K<sub>2</sub>Mo<sub>2</sub>O<sub>5</sub>(C<sub>2</sub>O<sub>4</sub>)<sub>2</sub>·2H<sub>2</sub>O (P2<sub>1</sub>/c, #14); r2SCAN+U+rVV10; average Bader volume of K 19.2 Å³; average Bader volume of Mo 9.2 Å³; average Bader volume of H 1.6 Å³; average Bader volume of C 5.3 Å³; average Bader volume of O 16.5 Å³
TaAlB<sub>4</sub> (P6/mmm, #191); r²SCAN; average Bader volume of Ta 11.9 Å³; average Bader volume of Al 4.2 Å³; average Bader volume of B 9.2 Å³
Rh<sub>2</sub>AuAl (P4/mmm, #123); r²SCAN; average Bader volume of Rh 17.9 Å³; average Bader volume of Au 17.5 Å³; average Bader volume of Al 4.7 Å³
Ti<sub>3</sub>Te (I-4, #82); r²SCAN; average Bader volume of Ti 14.8 Å³; average Bader volume of Te 29.2 Å³
YFeF<sub>6</sub> (R-3, #148); r2SCAN+U; average Bader volume of Y 12.6 Å³; average Bader volume of Fe 7.2 Å³; average Bader volume of F 16.7 Å³
Pd<sub>9</sub>AuIn<sub>2</sub> (P4/mmm, #123); r²SCAN; average Bader volume of Pd 15.9 Å³; average Bader volume of Au 17.4 Å³; average Bader volume of In 14.4 Å³
Ba<sub>2</sub>Cu<sub>2</sub>FeF<sub>12</sub> (P-1, #2); r2SCAN+U; average Bader volume of Ba 23.3 Å³; average Bader volume of Cu 7.7 Å³; average Bader volume of Fe 7.1 Å³; average Bader volume of F 13.1 Å³
lithium zinc orthosilicate (Pmn2<sub>1</sub>, #31); r²SCAN; average Bader volume of Li 2.9 Å³; average Bader volume of Zn 10.5 Å³; average Bader volume of Si 2.8 Å³; average Bader volume of O 15.3 Å³